Simulation summary

Crystal  Space group  System  Functional  Remark  Result
RaN2  C2/c  (010) surface, 4.5 Å film  HSE06  -  work function 1.35 eV
MgLa2ZrO6 (010)  P2_1/c  11.5 Å film  r²SCAN  -  calculated band gap 3.93 eV
Sr4PSbICl  P2/m  -  SCAN  doubtful: it includes the strain energy of another functional's geometry  energy of formation -1.70 eV/atom
RhPt2Zn  R-3m  -  MACE-MPA-0 (machine-learned potential)  -  shear modulus (Hill average) 78.98 GPa; Young's modulus (Hill average) 211.2 GPa; elastic constant C11 341.2 GPa; elastic constant C12 162.6 GPa; elastic constant C13 145.2 GPa; elastic constant C33 358.8 GPa
InGaAl8As8Sb2  C2  -  PBEsol  doubtful  hole mass (harmonic mean over directions) 0.196 m_e
MoSTe  Pnma  Br at the S position, 1 in 8  r²SCAN+D3(BJ)  -  substitution energy 1.59 eV
TiPdNiAu (100)  I-4m2  9.6 Å film  r²SCAN+rVV10  -  surface energy 2.42 J/m2
MnCu2Zn6  C2/m  -  r²SCAN  not the ground state  calculated band gap 0.00 eV